First-principles data

When a Ge dopant on a Ga site (next to 1 Ga, 1 S and 2 Te) in a sheet of Ga2STe (substitution level 1/16) is calculated with WC (remark: doubtful: it includes the strain energy of another functional's geometry), the substitutional energy is 1.2 eV.

When TiVMo2N4 (titanium vanadium molybdenum nitride) (P2/m, no. 10) is calculated with DFT (PBEsol), the cell volume per atom is 9 Å^3/atom.

When intermetallic Pd5Ni (P4/mmm, no. 123) is calculated with r2SCAN meta-GGA, the cell volume per atom is 14 Å^3/atom.

When a (11-20)-oriented surface of Cs4ZnAs2 (cesium zinc arsenide) (R-3m, no. 166) (thickness t = 15.4 Å) is calculated with HSE06 hybrid DFT, the E_vac − E_VBM is 2.6 eV.

We ran PET-OMAD-S (machine-learned potential) on intermetallic TiPdIn (P63/mmc, no. 194) and found that its elastic stiffness c44 is 26.86 GPa, its Hill-averaged Poisson ratio is 0.357, its aggregate compressional wave velocity V_P is 4.676 km s⁻¹, its transverse elastic wave velocity in the polycrystal is 2.207 km s⁻¹ and its Θ_D (elastic) is 288.5 K.

We ran r2SCAN meta-GGA on a (100)-oriented surface of NaAlI4 (sodium aluminum iodide) (I-4, no. 82) (thickness t = 10.7 Å) and found that its CBM depth below vacuum is 2.4 eV.

When CaCuAs (calcium copper arsenide) (P-62m, no. 189) is calculated with HSE06 hybrid DFT, the theoretical electronic band gap is 0.3 eV.

We ran HISS on a (100)-oriented surface of BaAl2Te4 (barium aluminum telluride) (P4/nbm, no. 125) (thickness t = 8.4 Å) and found that its theoretical electronic band gap is 3.2 eV.